Computed values

compound, symmetry, system, functional, remark, net magnetic moment [μB per atom]
C14H16Cu2N8S4, P-1, -, r2SCAN+rVV10, -, 0.05
FeRh4AuGa2, P4/mmm, +1.5% biaxial strain in the (001) plane, DFT (PBEsol), -, 0.56
Mn3Pt12Cu, No. 123, -, DFT (PBEsol), -, 0.78
SrMnNiSi2, C2, -, hybrid DFT (HSE06), -, 0.66
uranium diantimonide, No. 129, +1.5% uniaxial strain along [100], MS1, -, 0.00
Sr2RuZrO6, No. 123, -, DFT (r2SCAN), -, 0.21
CeSF, P4/nmm, -, hybrid DFT (HSE06), -, 0.33
Co3Si, No. 221, spins alternating (111) planes, MS1, -, 0.00
spinel nickel orthogermanate, -, "+3% uniaxial strain along [110], other dimensions held", vdW-DF2, -, 0.57
Fe3Pb, No. 194, -, MS-PBEl, -, 1.97
YCo2Mg3, No. 191, -, DFT (r2SCAN), -, 0.53
Fe2NiZnC, No. 123, -, PBEsol+SOC, -, 0.54
RuNiCoGa, F-43m, -, HISS, -, 0.75
TiRuNi3Co3, Amm2, -, DFT (r2SCAN), -, 0.92
Co4Ni3Cu, P2/m, -, optPBE-vdW, -, 1.02
YCrNi4, F-43m, -, rMS-RPBEl, -, 0.93
VHf2SSe5, No. 8, on the lattice of VPt2SSe5, HSE06+D3(BJ), -, 0.13
MnPt2Ni3, Pmmm, at 4 GPa, WC, -, 0.96
thallium manganese trifluoride, No. 221, -1% uniaxial strain along [001], DFT (PBEsol), -, 0.00
MnFe4Co2Pd, P4/mmm, -, DFT (r2SCAN), -, 2.43
ZrMnO4, No. 14, at 1.5 GPa, DFT (PBEsol), -, 0.00
ZrFe6Ge4Si2, No. 191, -, DFT (PBEsol), doubtful, 0.00
MnFe8Pd2Ni, No. 25, -, DFT (r2SCAN), -, 2.25
TlCrO2Cl2, No. 25, spins ferromagnetic, DFT (PBEsol), -, 0.50
layered LiCrO2, R-3m, "+1.6% uniaxial strain along [0001], other dimensions held", DFT (r2SCAN), not the ground state, 0.75
Ca2V2S3O3, No. 42, -, DFT-LDA, not the ground state, 0.15
Co2BiO6, P-31m, -, r2SCAN+rVV10, -, 0.15
Nd2MnO4, No. 139, -, PBEsol+U, -, 1.34
Fe6AlGaSi4, No. 191, -, DFT-LDA, -, 0.72
ZrV3N4, No. 65, -, hybrid DFT (HSE06), doubtful, 0.27
MnIrCoSn, No. 216, -, SOGGA, -, 1.25
copper(II) aluminate, No. 227, at 3 GPa, DFT (r2SCAN), -, 0.14